Calculated properties

MACE-MPA-0 (machine-learned potential) gives Mg2La2Sb2As in I4/mmm, no. 139 an elastic stiffness constant C44 of 18.41 GPa, a VRH Poisson's ratio of 0.272, a polycrystalline P-wave velocity of 4.118 km s⁻¹, a polycrystalline shear wave velocity of 2.305 km s⁻¹ and an elastic Debye temperature θD of 248.3 K.
SevenNet-0 (machine-learned potential) predicts that Hf4MoGa in P4/mcc, no. 124 has an elastic stiffness constant C44 of 16.55 GPa, a VRH Poisson's ratio of 0.430, a polycrystalline P-wave velocity of 3.317 km s⁻¹, a polycrystalline shear wave velocity of 1.163 km s⁻¹ and an elastic Debye temperature θD of 143.4 K.
DFT-PBEsol gives Ti3AuIn2 in P4/mmm, no. 123 (on the lattice of Sc3AuIn2) an elastic stiffness constant C44 of 45.05 GPa and a largest single-site spin moment (m_max) of 0.393 μB.
PET-OMat-S (machine-learned potential) gives AgPtCuAl5 in P4mm, no. 99 an elastic stiffness constant C44 of 12.40 GPa, a VRH Poisson's ratio of 0.398, a polycrystalline P-wave velocity of 4.389 km s⁻¹, a polycrystalline shear wave velocity of 1.807 km s⁻¹ and an elastic Debye temperature θD of 245.0 K.
CHGNet 0.3.0 (machine-learned potential) gives VCr2GaO6 in R3 (remark: not the ground state) an elastic stiffness constant C44 of 59.26 GPa, a VRH Poisson's ratio of 0.345, a polycrystalline P-wave velocity of 6.668 km s⁻¹, a polycrystalline shear wave velocity of 3.247 km s⁻¹ and an elastic Debye temperature θD of 498.1 K.
PET-MAD-S 1.6+D3(BJ) (machine-learned potential) gives Sn2TiS4Se2 in P3m1, no. 156 an elastic stiffness constant C44 of 10.66 GPa and a VRH Poisson's ratio of 0.252.
PET-OMat-S (machine-learned potential) gives Mn2Ni3Ge in P63/mmc an elastic stiffness constant C44 of 40.86 GPa, a VRH Poisson's ratio of 0.299, a polycrystalline P-wave velocity of 5.235 km s⁻¹, a polycrystalline shear wave velocity of 2.801 km s⁻¹ and an elastic Debye temperature θD of 400.6 K.
PET-OMat-S (machine-learned potential) predicts that MnFeSi2 in P4/mmm, no. 123 has an elastic stiffness constant C44 of 108.5 GPa, a VRH Poisson's ratio of 0.299, a polycrystalline P-wave velocity of 7.412 km s⁻¹, a polycrystalline shear wave velocity of 3.971 km s⁻¹ and an elastic Debye temperature θD of 598.3 K.
SevenNet-0 (machine-learned potential) predicts that InPbTe2 in P4/mmm, no. 123 has an elastic stiffness constant C44 of 12.03 GPa, a VRH Poisson's ratio of 0.286, a polycrystalline P-wave velocity of 2.962 km s⁻¹, a polycrystalline shear wave velocity of 1.621 km s⁻¹ and an elastic Debye temperature θD of 167.3 K.
DFT-r2SCAN gives ScRh in P4/mmm, no. 123 an elastic stiffness constant C44 of 57.59 GPa, a VRH Poisson's ratio of 0.320, a polycrystalline P-wave velocity of 5.592 km s⁻¹, a polycrystalline shear wave velocity of 2.878 km s⁻¹ and an elastic Debye temperature θD of 376.6 K. Experiment gives ScRh (CsCl type, Pm-3m) a Debye temperature of 409 K (calorimetric, extrapolated to 0 K).
MACE-MPA-0 (machine-learned potential) predicts that Pb3CdSnS5 in R3m, no. 160 has an elastic stiffness constant C44 of 28.78 GPa, a VRH Poisson's ratio of 0.335, a polycrystalline P-wave velocity of 3.487 km s⁻¹, a polycrystalline shear wave velocity of 1.738 km s⁻¹ and an elastic Debye temperature θD of 197.8 K.
PET-OMat-S (machine-learned potential) predicts that Ba6AlPbSb in P-6, no. 174 has an elastic stiffness constant C44 of 13.49 GPa, a VRH Poisson's ratio of 0.280, a polycrystalline P-wave velocity of 2.671 km s⁻¹, a polycrystalline shear wave velocity of 1.477 km s⁻¹ and an elastic Debye temperature θD of 137.8 K.
MACE-MPA-0 (machine-learned potential) predicts that CuAg2In2 in P-3m1, no. 164 has an elastic stiffness constant C44 of 16.68 GPa, a VRH Poisson's ratio of 0.408, a polycrystalline P-wave velocity of 3.096 km s⁻¹, a polycrystalline shear wave velocity of 1.222 km s⁻¹ and an elastic Debye temperature θD of 150.4 K.
PET-OMat-S (machine-learned potential) gives Pd6NiSn in P4/mmm, no. 123 an elastic stiffness constant C44 of 65.17 GPa, a VRH Poisson's ratio of 0.377, a polycrystalline P-wave velocity of 4.372 km s⁻¹, a polycrystalline shear wave velocity of 1.944 km s⁻¹ and an elastic Debye temperature θD of 262.6 K.
CHGNet 0.3.0 (machine-learned potential) predicts that BaHfSb2O8 in P-3m1 has an elastic stiffness constant C44 of 4.30 GPa, a VRH Poisson's ratio of 0.435, a polycrystalline P-wave velocity of 3.357 km s⁻¹, a polycrystalline shear wave velocity of 1.139 km s⁻¹ and an elastic Debye temperature θD of 145.5 K.
DFT-PBEsol gives SrVF6 in Fm-3m, no. 225 (on the lattice of SrMoF6) an elastic stiffness constant C44 of 9.34 GPa, a largest single-site spin moment (m_max) of 0.835 μB, a VRH Poisson's ratio of 0.297, a polycrystalline P-wave velocity of 4.574 km s⁻¹, a polycrystalline shear wave velocity of 2.456 km s⁻¹ and an elastic Debye temperature θD of 298.1 K.